First-principles data

We ran r2SCAN on silver incorporated on the mercury sublattice in zinc-blende mercury sulfide (substitution level 1/27) and found that its substitutional energy is 0.78 eV. When tin incorporated on the aluminum sublattice in cubic NbIrCuAl (F4̄3m) (substitution level 1/8) is calculated with r2SCAN, the substitutional energy is 1.66 eV.